{"formula": "gas-phase DEA reaction GeHBr2 + e⁻ → GeHBr + Br⁻", "xc": "r2SCAN-D4//ωB97X-D3(BJ)", "remark": "not checked against measurements", "thermodynamic energy threshold E_thr at 0 K [eV]": -1.05}
{"formula": "electron-induced loss of a singly charged iodine cation from gas-phase GeHI3 leaving neutral GeHI2 and 2 free electrons", "xc": "ωB97M-V//ωB97X-D3(BJ)", "remark": "not checked against measurements", "thermodynamic energy threshold E_thr at 0 K [eV]": 12.75}
{"formula": "gas-phase DEA reaction SiFClI2 + e⁻ → SiFClI + I⁻", "xc": "PBE0-D3(BJ)//ωB97X-D3(BJ)", "remark": "not checked against measurements", "thermodynamic energy threshold E_thr at 0 K [eV]": 0.09}
{"formula": "the gas-phase dissociative electron attachment e⁻ + SiCl2(OMe2) → SiCl(OMe2)⁻ (as loosely held pieces) + Cl", "xc": "PBE0-D3(BJ)//ωB97X-D3(BJ)", "remark": "not checked against measurements", "thermodynamic energy threshold E_thr at 0 K [eV]": 3.52}
{"formula": "the gas-phase dissociative electron attachment e⁻ + PtOCl2 → PtOCl⁻ + Cl", "xc": "B2GP-PLYP-D3(BJ)//ωB97X-D3(BJ)", "remark": "not checked against measurements; a ground state's spin is unsure", "thermodynamic energy threshold E_thr at 0 K [eV]": -1.57}
{"formula": "gas-phase dissociative ionization e⁻ + AlH3(NEtMe2) → AlH2(NEtMe2)⁺ + H + 2 e⁻", "xc": "PBE0-D3(BJ)//ωB97X-D3(BJ)", "remark": "not checked against measurements", "thermodynamic energy threshold E_thr at 0 K [eV]": 8.66}
{"formula": "gas-phase DEA reaction MnOCl2 + e⁻ → MnCl2 + O⁻", "xc": "r2SCAN-D4//ωB97X-D3(BJ)", "remark": "not checked against measurements", "thermodynamic energy threshold E_thr at 0 K [eV]": 1.80}
{"formula": "pyridine-loss channel leading to InCl3⁻ in gas-phase DEA to InCl3·py", "case": "py: pyridine", "xc": "ωB97M-V//ωB97X-D3(BJ)", "remark": "not checked against measurements", "thermodynamic energy threshold E_thr at 0 K [eV]": -1.01}
{"formula": "As(OH)2⁺ + OH⁻ channel in the electron-impact ion-pair dissociation of gas-phase As(OH)3", "xc": "ωB97M-V//ωB97X-D3(BJ)", "remark": "not checked against measurements", "thermodynamic energy threshold E_thr at 0 K [eV]": 9.64}
{"formula": "the gas-phase dissociative ionization e⁻ + PtO(OH)2 → PtO(OH)⁺ + OH + 2 e⁻", "xc": "CCSD(T)//ωB97X-D3(BJ)", "remark": "not checked against measurements; some of this molecule's thresholds have a large triples correction", "thermodynamic energy threshold E_thr at 0 K [eV]": 11.75}
{"formula": "gas-phase ion-pair formation e⁻ + Ru(PMe3) → Ru⁻ + PMe3⁺ + e⁻", "xc": "CCSD(T)//ωB97X-D3(BJ)", "remark": "not checked against measurements; an atom's spin-orbit lowering may be too small", "thermodynamic energy threshold E_thr at 0 K [eV]": 8.43}
{"formula": "gas-phase dissociative electron attachment e⁻ + SiH3(OEt) → SiH3 + OEt⁻", "xc": "r2SCAN-D4//ωB97X-D3(BJ)", "remark": "not checked against measurements", "thermodynamic energy threshold E_thr at 0 K [eV]": 2.83}